Calculated properties

When the reaction Hf(MeCp)2Me(OMe) → C14H19HfO* + H* (by C-H scission; Hf(MeCp)2Me(OMe) = methoxo(methyl)bis(methylcyclopentadienyl)hafnium) at a full inhibitor layer of ethanol (bound by EtOH → C2H5O* + ½ H2; 5.7 per nm²), less one molecule per cell, on bare ruthenium(0001) (1.57 nm² slab cell, gas phase at 10 Pa) is calculated with transition-state theory on r2SCAN+rVV10 (remark: not checked against measurements; an unconfirmed saddle; assumes that the H is carried off; the inhibitors move aside, over an unknown barrier; with estimated vibrations), the log10(net TOF / s⁻¹) at 150 °C, without competing reactions is -3.4, the log10(net TOF / s⁻¹) at 250 °C, without competing reactions is -3.6 and the log10(net TOF / s⁻¹) at 350 °C, without competing reactions is -3.7.
We ran rev-vdW-DF2 on EtSH adsorbed on TiN(111), with a full layer of NH in the places of the next N (not dissociated, surface concentration 1.08E14 cm-2) (remark: not checked against measurements; an idealized termination) and found that its E$_{ad}$ (negative values indicate attraction to the surface) is -0.37 eV.
We ran HSE06 on r2SCAN geometries on an H atom (neighbours Ga at 1.61 Å (which has 3 O), Zn at 1.74 Å (3 O); nearest O at 2.77 and 2.81 Å) at an O vacancy holding one H (charge 0; as H on metal; the missing O was bonded to 1 Ga and 3 Zn; nearest metals Ga at 1.6 Å, Zn at 1.8 Å, Zn at 2.2 Å, Zn at 3.7 Å and Zn at 3.8 Å) in InGaZnO$_4$ (amorphous, low density, 4.75 g/cm³) (remark: a learned potential made the glass; this form is never the stable one in HSE06) and found that its spin-up minus spin-down s-electron count in the atomic PAW sphere is 0.001 electrons.
When gaseous CoCl2(NH3) (name: amminedichlorocobalt) is calculated with ωB97M-V//ωB97X-D3(BJ) (remark: not checked against measurements), the vertical ionization potential is 9.66 eV, the IE_ad is 9.36 eV, the EA_v is 1.28 eV and the electron affinity (adiabatic, anion in loosely held pieces) is 1.67 eV.
When a reaction intermediate of RhCl(PF₃)₂ + SiH₂Cl₂ → RhH(PF₃)₂ + SiHCl₃ (ligand exchange, gas phase) (singlet, containing the reactant's Rh–Cl bond and the product's Rh–H bond but no other reacting bond) is calculated with ωB97X-D3(BJ), the entropy relative to the separated reactants at 298 K and 1 bar is -173.0 J/(mol K), the Rh–Si distance for the extra bond between the two reactants is 2.25 Å, the Mayer bond index of the additional Rh–Si bond joining the two reactants is 0.96 and the Σq_Hirshfeld (atoms of reactant 1) is 0.09 e.
We ran harmonic transition-state theory on RPBE//rev-vdW-DF2 on the surface reaction Mo(NH$_3$)I(ads) → MoI(ads) + NH$_3$(ads) on Mo/N-terminated β-Mo$_2$N(001) (remark: the program warned about an electronic state) and found that its common logarithm of the rate constant of the back reaction in s⁻¹ per site, at 300 °C and unit coverages is 7.9.
We ran CCSD(T)//ωB97X-D3(BJ) on the reaction TeCl(NCO)(g) → Te(NCO)(g) + Cl(g) (remark: not checked against measurements) and found that its bond dissociation energy at 0 K is 2.54 eV.
We ran r2SCAN+rVV10 on imidazole adsorbed on β-Si3N4(0001) with 6.0 NH2 and 6.0 NH per nm² (coverage 0.67 per nm², intact) and found that its shortest N-H···N hydrogen bond length, from the adsorbate's H to the acceptor is 1.92 Å and its maximum change in N–H bond length upon adsorption is 0.025 Å.
When the reaction Si-O + H2O → Si-OH + H-O of one molecule with one Si-O bond in densified a-SiO$_2$ (attack on Si bonded to 4 O, cleaving one typical 1.61 Å bond to O that bridges 2 Si at 143°) is calculated with rev-vdW-DF2 on r2SCAN+rVV10 geometries (remark: the same calculation in r2SCAN+rVV10 missed its lab check on reaction energies; the glass is a bond-switching model), the energy of the product minus that of the free molecule plus the empty glass is 1.01 eV.
When a Zn atom (bonded to 5 O at 2.00 to 2.19 Å) in a-InZnO (In:Zn = 1:5) (melt-quench model no. 2, without defects) is calculated with LAK on r2SCAN geometries (remark: such values missed their lab check; a learned potential made the glass), the C_Q (e²qQ/h) of ⁶⁷Zn is -9.4 MHz.
When the gas-phase dissociation SiH3CH2SiH2Me⁺ → SiH3CH2SiH2⁺ (rearranged) + CH3 (parent molecule: 1,3-disilabutane) is calculated with ωB97M-V//ωB97X-D3(BJ) (remark: not checked against measurements), the reaction energy for dissociation at 0 K is 0.75 eV.
When copper impurity at the CSL Σ9 (221)[1$\bar{1}$0] symmetric tilt boundary in fcc rhodium (segregation site: most open Rh, boundary area per solute atom = 0.87 nm²) is calculated with r²SCAN (remark: this method missed its lab check), the segregation energy ΔE$_{seg}$ from a bulk Rh substitutional site (negative if bound) is -0.12 eV.
When an O atom (bonded to 3 Hf at 2.04 to 2.21 Å; 5.0 Å from the defect's centre; 4.3 Å into the amorphous HfO2 from the interface) at an O vacancy (charge +1; spin moment 1 μB; 1.7 Å into the amorphous HfO2 from the interface) in a stack of amorphous HfO$_2$ film on amorphous Al$_2$O$_3$ is calculated with HSE06 ΔSCF (remark: atoms' shifts narrowly missed their lab check; one small model of the interface; the mean of any spin-split line; includes a wider rearrangement of the stack; the carrier is trapped on other atoms nearby), the O 1s CLS vs. mean BE inside defect-free a-HfO$_2$ is 0.56 eV.
When the surface reaction TiHBr$_3$_ads + H_ads → TiBr$_3$_ads + H$_2$_ads on Al-terminated Al$_3$Ti(110) is calculated with optB88-vdW//rev-vdW-DF2 (remark: the same calculation in rev-vdW-DF2 missed its lab check; the saddle is only one stage's, and another may be higher; DFT didn't follow the whole path), the activation barrier with respect to the separately adsorbed reactants is 0.91 eV.
We ran rev-vdW-DF2 on an ordered monolayer of the amine C18H39N (R-NH2 → RNH2*, R = octadecyl) on clean Cu$_2$O(111) surface (remark: this kind of calculation missed its lab check; a non-stoichiometric surface may be more stable; at one density or more, not every molecule is bonded to the surface; at one density or more, includes a rearrangement of the surface) and found that its grafting density that minimizes the energy per molecule (candidates 3.23 and 4.84) is 3.23 molecules/nm².
When vanadium (V, which isn't a vacancy) on B's site in BN (F-43m) (in its lowest form at each charge) is calculated with r²SCAN (remark: not checked against measurements), the charge-state +1 relaxation volume, Fermi level pinned to the valence band edge is 10.4 Å³, the defect relaxation volume in charge state +1 at E$_F$ = E$_{CBM}$ is 10.9 Å³, the min. slope of formation energy vs. (001) biaxial tensile strain across orientational variants of the defect, q = +1, E$_F$ = VBM is -419 meV/%, the maximum dE_f/dε over defect orientations for biaxial tensile strain in the (001) plane, q = +1, E$_F$ at the VBM is -356 meV/%, the rate of change of the formation energy with uniaxial-stress tensile strain along [110], q = +1, Fermi energy at the valence band edge, lowest value over orientations is -211 meV/% and the max ∂E$_{form}$/∂ε for [110] uniaxial stress, tension positive, maximum taken over orientations, charge state q = +1, ε$_F$ = VBM is -179 meV/%.
We ran scalar-relativistic r2SCAN on an isolated pair of neutral Rh and Hg atoms (lowest electronic state found, positive if the Hg end is positive) and found that its dipole moment at a separation of 2.6 Å is 0.50 D.
When the complex formed by MoOF$_4$ and Si(OH)(OSiH$_3$)$_3$ before they react in the gas phase to yield Mo(OSi(OSiH$_3$)$_3$)(OH)F$_4$ (singlet; second reactant: a molecular model of a lone silanol; surface modeled: silica) is calculated with ωB97X-D3(BJ), the r_H–O (bond cleaved in the reaction) is 0.97 Å, the H-O Mayer bond order (bond broken by the reaction) is 0.91, the r(Mo–O) for the bond made in the reaction is 2.18 Å, the Mayer bond order of the Mo–O bond formed in the reaction is 0.36, the r(H–O) for the bond made in the reaction is 2.49 Å and the Mayer bond order of the H–O bond formed in the reaction is 0.00.
When ZrF4 adsorbed on Si-terminated ZrSi2(021) (axes c < a < b) is calculated with RPBE//rev-vdW-DF2 (remark: the same calculation in rev-vdW-DF2 missed its lab check), the adsorption energy, with more negative values meaning stronger binding is 0.11 eV and the E$_f$ [reference phases: Zr(s), HF(g), H$_2$(g)] is -6.37 eV.
When bis(ethylbenzene)molybdenum adsorbed on Si(100)-2×1:H, with a single H on every dimer atom (1.18 nm² surface unit cell) is calculated with transition-state theory on optB88-vdW//r2SCAN+rVV10 (remark: not checked against measurements; a structure isn't fully relaxed; an electron probably moves on adsorption; crowded by its periodic images), the Arrhenius activation energy E$_a$,des for desorption of the intact molecule, T = 250 °C is 0.86 eV, the log10 of the rate coefficient for molecular desorption in s⁻¹ at 150 °C is 7.4, the log10 of the rate coefficient for molecular desorption in s⁻¹ at 250 °C is 9.4, the log10 of the rate coefficient for molecular desorption in s⁻¹ at 350 °C is 10.7 and the log10 of the rate coefficient for molecular desorption in s⁻¹ at 450 °C is 11.7.
We ran r2SCAN-D4//ωB97X-D3(BJ) on the gas-phase ion-pair dissociation e⁻ + SeO$_2$Cl$_2$ → SeO$_2$Cl⁺ (rearranged) + Cl⁻ + e⁻ (remark: not checked against measurements) and found that its minimum energy thermochemically required for the reaction at 0 K is 8.26 eV.
When H2O adsorbed on GaN(0001), with H on three in four of the top Ga atoms (not dissociated, surface concentration 0.95E14 cm-2) is calculated with r2SCAN+rVV10 (remark: the slab has an unscreened polarization field), the sum of the net atomic Bader charges over the adsorbate is 0.05 e and the shift in the local vacuum level above the surface upon adsorption is -0.54 eV.
When H atom elimination from SiH$_3$SiH upon gas-phase electron capture to leave the Si(SiH$_3$)⁻ anion is calculated with PBE0-D3(BJ)//ωB97X-D3(BJ) (remark: not checked against measurements), the minimum energy thermochemically required for the reaction at 0 K is 1.20 eV.
When Cd-site Cu in zincblende CdTe (F$\bar{4}$3m) is calculated with DD-RSH-CAM (remark: this method missed its lab check on levels), the emission bandwidth at 300 K for electron capture by a center of charge 0 is 0.25 eV.